Simulation summary

crystal & system & method & remark & quadrupole coupling C_Q of ¹⁷O [MHz] \\
\hline
a-InGaZnO (In:Ga:Zn = 1:3:2) & O atom (bonded to 1 In, 2 Ga and 1 Zn; to 1 In and 2 Ga without the defect; 3.83 Å from the defect) at an O vacancy (charge +2; the missing O was bonded to 1 In, 1 Ga and 1 Zn; nearest metals In at 2.4 Å, Zn at 2.4 Å, Ga at 3.2 Å, Ga at 3.3 Å and In at 3.4 Å) & HSE06 on r²SCAN geometries & such values missed their lab check; a learned potential made the glass; includes a lasting rearrangement of the glass & -3.94 \\
a-In-Zn-O (cation ratio In:Zn = 1:3) & O atom (bonded to 4 Zn; 3.52 Å from the defect) at interstitial H (charge -1; as a hydroxyl; nearest metals Zn at 2.2 Å, Zn at 2.4 Å, Zn at 2.4 Å, Zn at 2.4 Å and Zn at 2.4 Å) & LAK on r²SCAN geometries & such values missed their lab check; a learned potential made the glass; it may ionize in a larger cell; metals trap two of the electrons, and in HSE06 such forms are almost never as stable as charge +1 & 1.59 \\